DFT results

C7H8N4Te [P2_1, No. 4] (-1% equibiaxial strain in (010)) was studied in rVV10 (remark: doubtful), where its hole eff. mass (directional harmonic avg.) equals 3.912 m_0. YSrF5 [P4/mmm, No. 123] was studied in WC (remark: doubtful), where its hole eff. mass (directional harmonic avg.) equals 3.323 m_0. Within PBEsol, ordered SrSe0.4S0.4Te0.2 [Immm, No. 71] is found to have a hole eff. mass (directional harmonic avg.) of 0.427 m_0. Within r²SCAN+rVV10, AlNa2H5 [P4/mmm, No. 123] (+2.4% equibiaxial strain in (110)) is found to have a hole eff. mass (directional harmonic avg.) of 0.917 m_0, a median photon energy of the optical transitions of 7.498 eV, a strain energy of 2.745 meV/atom and a mean biaxial stress (tension positive) of 1.447 GPa. Within rVV10, C9H5F3MoO3 [P1, No. 1] (under 2 GPa pressure) (remark: doubtful) is found to have a hole eff. mass (directional harmonic avg.) of 7.852 m_0. C2N4O4S3 [C2/c, No. 15] was studied in r²SCAN+rVV10, where its hole eff. mass (directional harmonic avg.) equals 2.840 m_0. C26H26S2 [P-1, No. 2] (under 1 GPa pressure) was studied in r²SCAN+rVV10, where its hole eff. mass (directional harmonic avg.) equals 1.621 m_0. C6H5BrN2 [P-1] was studied in r²SCAN+D4 (remark: doubtful), where its hole eff. mass (directional harmonic avg.) equals 4.114 m_0. Ba2AgCuTe2F2 [P-4m2] was studied in rSCAN, where its hole eff. mass (directional harmonic avg.) equals 0.584 m_0. Y2SiO5 [Pnma] was studied in r2SCAN (remark: doubtful), where its hole eff. mass (directional harmonic avg.) equals 2.020 m_0. Within r2SCAN, orthorhombic AgCNS is found to have a hole eff. mass (directional harmonic avg.) of 0.975 m_0 and a median photon energy of the optical transitions of 6.645 eV. Within r2SCAN, SnTl2F6 [Fm-3m, No. 225] (remark: doubtful) is found to have a hole eff. mass (directional harmonic avg.) of 1.871 m_0. Within PBEsol+D3, Hg2Mg5Se7 [R3m, No. 160] is found to have a hole eff. mass (directional harmonic avg.) of 0.263 m_0. Within MVS, Rb2Cd2PBi [P4mm, No. 99] (remark: doubtful) is found to have a hole eff. mass (directional harmonic avg.) of 0.424 m_0. Within r2SCAN, Ba2SiS4 [Ama2, No. 40] is found to have a hole eff. mass (directional harmonic avg.) of 1.302 m_0. Ba2SnTe3 [C2/c] (at 1.5 GPa) was studied in r2SCAN, where its hole eff. mass (directional harmonic avg.) equals 0.991 m_0. Within rVV10, ordered Bi2S0.5Se0.5Te2 [Cm, No. 8] is found to have a hole eff. mass (directional harmonic avg.) of 0.165 m_0. Na2InBiI6 [R3] was studied in MGGAC, where its hole eff. mass (directional harmonic avg.) equals 0.480 m_0. ZnLiRbTe2 [I-4m2, No. 119] (using the KLiZnTe2 cell parameters) was studied in EV93 (remark: doubtful), where its hole eff. mass (directional harmonic avg.) equals 0.636 m_0. Within PBEsol, Be4HgS3Se2 [Imm2, No. 44] is found to have a hole eff. mass (directional harmonic avg.) of 0.459 m_0. Within PBEsol, La2SrTe2F4 [I4/mmm, No. 139] (under uniaxial strain of +2% in the [001] direction) is found to have a hole eff. mass (directional harmonic avg.) of 0.414 m_0, a strain energy of 1.616 meV/atom and a uniaxial stress σ (positive in tension) of 1.364 GPa. Sn2PbSrK2O7 [P3, No. 143] was studied in WC, where its hole eff. mass (directional harmonic avg.) equals 4.767 m_0. ordered SnS0.5Se1.5 [C2/m, No. 12] (C2/m ordering, 46% unlike pairs) was studied in r²SCAN+D3(BJ), where its hole eff. mass (directional harmonic avg.) equals 0.649 m_0 and its total energy with respect to the Cm configuration with 50% unlike-atom pairs equals 0.186 meV/atom. NiPt3O8 [P-3m1] (+2.25% biaxial strain in the (0001) plane) was studied in r²SCAN+rVV10, where its hole eff. mass (directional harmonic avg.) equals 2.539 m_0, its strain energy equals 14.50 meV/atom and its mean biaxial stress (tension positive) equals 9.418 GPa. Pb3Sb2O8 [C2/m, No. 12] ((001) biaxial strain, ε_∥ = +3%, ε_⊥ = 0) was studied in r²SCAN+rVV10 (remark: doubtful), where its hole eff. mass (directional harmonic avg.) equals 1.516 m_0. Within PBEsol+D3, ZnO [R3m, No. 160] (-1% equibiaxial strain in (10-10)) is found to have a hole eff. mass (directional harmonic avg.) of 0.480 m_0. Experiment gives unstrained ZnO (wurtzite, P63mc) a hole mass of 0.58 m_e. ordered Ga0.8Al0.2As0.6Sb0.4 [Imm2, No. 44] (under 0.5 GPa pressure) was studied in LAK, where its hole eff. mass (directional harmonic avg.) equals 0.152 m_0. C8H4N2O2 [P2_1/c, No. 14] was studied in optPBE-vdW, where its hole eff. mass (directional harmonic avg.) equals 2.858 m_0. C4Br2F6Te [C2/c] (at 3 GPa) was studied in rev-vdW-DF2, where its hole eff. mass (directional harmonic avg.) equals 1.532 m_0. Within LDA, CdB2O4 [I4/m] (-3.6% uniaxial strain along [001], other dimensions held) is found to have a hole eff. mass (directional harmonic avg.) of 1.422 m_0, a strain energy of 17.21 meV/atom and a uniaxial stress σ (positive in tension) of -16.41 GPa. Within rMS-RPBEl, SbSe2 [C2/m] (on the lattice of AsSe2) (remark: doubtful: the cell's symmetry or starting geometry may have kept it from a lower structure) is found to have a hole eff. mass (directional harmonic avg.) of 0.342 m_0. Within HSE06+D3, C2N2O [Cmce, No. 64] (remark: doubtful) is found to have a hole eff. mass (directional harmonic avg.) of 2.197 m_0.